Computed values

RPBE//rev-vdW-DF2 gives the reaction cyclo[CH(O)CHCHCHCHCH]* → cyclo[CCHCH(O)CHCHCH]* + H* on Rh(211) an intrinsic activation energy of the surface step, from the adsorbed reactant of 0.90 eV. RPBE//rev-vdW-DF2 gives decomposition of adsorbed CCH$_{2}$CH$_{2}$CCCHCHC to adsorbed CCH$_{2}$CH$_{2}$C and adsorbed CCHCHC on the Ir(111) surface an intrinsic activation energy of the surface step, from the adsorbed reactant of 1.59 eV.